[HSE06] extra O atom at an interstitial site near the amorphous Al₂O₃/amorphous In₃GaZn₂O₈ interface, located 2.4 Å from interface 1 within a-In₃GaZn₂O₈, at q = +2 bonded to 2 Ga + 1 O, at q = -2 bonded to 2 Ga + 1 Zn (remark: one site in one model; the glass itself may hold the carrier; the defect moves or rebonds away from this site; not converged with the cell's size; this method missed its lab check): ε(+2/+1) − E_VBM, a-In₃GaZn₂O₈ = 0.47 eV, separation between the amorphous In₃GaZn₂O₈ conduction-band edge and the +2/+1 trap level, EC − Et = 1.79 eV, ε(+2/+1) − E_VBM, a-Al₂O₃ = 0.32 eV, separation between the amorphous Al₂O₃ conduction-band edge and the +2/+1 trap level, EC − Et = 5.12 eV